First-principles data

Boltzmann transport with scattering in proportion to the density of states (r2SCAN's bands fitted to HSE06's, with spin-orbit coupling) predicts that orthorhombic Ba₂PtB₁₀ (barium platinum boride) (Pbam) (temperature: 300, bands: hse06, doping: 20) has a thermoelectric power for 10²⁰ electrons/cm³ at 300 K assuming a relaxation time inversely proportional to the density of states of -28 μV K⁻¹ and a Seebeck coefficient α at 300 K for 10²⁰ cm⁻³ hole doping with relaxation time τ ∝ 1/DOS of 86 μV K⁻¹.